First-principles data

Calculations on substitutional Ga paired with substitutional B (Ga_Si–B_Si) in diamond cubic silicon (charge -1, spin 1/2, about C3v symmetry, nucleus: Si with 4 Si at 2.36 to 2.37 Å, 6.08 Å from the atom with the most spin, mean of 3 alike) with r²SCAN on HSE06 geometries (remark: probably depends on the cell's size; the isotropic part lacks core polarization) yield an isotropic ²⁹Si hyperfine parameter A_iso of -7.06 MHz and an anisotropic ²⁹Si hyperfine constant b (A∥ = a + 2b) of -3.16 MHz.